Simulation summary

- ordered Ba₀.₈₇₅Sr₀.₁₂₅TiO₃ (I4mm, #107): r²SCAN+rVV10 calculated density 5.95 g/cm^3, ΔE vs. competing phases 3 meV atom⁻¹, cohesive energy per atom 6.62 eV per atom
- LiCd7Zn24HTe31 (R3m): a learned potential, on a structure that the potential relaxed and DFT didn't mean atomic volume of the structure optimised with a machine-learned potential and not with DFT 29.01 A^3/atom, E_f (MLIP energy and geometry, not DFT-relaxed) -0.530 eV per atom, machine-learned force field energy above the hull of competing phases (MLFF-optimised geometry, not optimised by DFT) 48 meV atom⁻¹
- Rb₂Zn₃Mo₆O₁₆ (rubidium zinc molybdenum oxide) (P-3m1, #164): r2SCAN total magnetic moment per atom 0.00 Bohr magnetons per atom
- BiW₂O₇ (bismuth tungsten oxide) (I4/mmm, #139): r²SCAN+rVV10 calculated density 9.51 g/cm^3, ΔE vs. competing phases 161 meV atom⁻¹, cohesive energy per atom 5.90 eV per atom, density of states at the Fermi energy 0.13 per eV per atom
- V-Mo-Ru compound V₆Mo₅Ru (Immm, #71): r2SCAN formation energy -0.21 eV per atom
- NaMg₃Ga₃Te₈ (sodium magnesium gallium telluride) (P-4, #81): r2SCAN shear modulus μ 12 GPa, Young modulus 33 GPa
- pyrochlore thallium niobate: HSE06 computed band gap 1.08 eV
- germanium monosulfide (P2₁3, #198): r2SCAN total magnetic moment per atom 0.00 Bohr magnetons per atom
- BiCu₄AsI₄ (R3m, #160): HSE06+D3 formation energy -0.17 eV per atom
- zinc-blende CdSe (F-43m): HSEsol total magnetic moment per atom 0.00 Bohr magnetons per atom
- K3Ir9In3Sn8 (P3m1): r²SCAN+rVV10 formation energy -0.13 eV per atom
- ordered MgTe₀.₇₅S₀.₂₅ (Pmm2, #25): r²SCAN+rVV10 shear modulus μ 15 GPa, Young modulus 40 GPa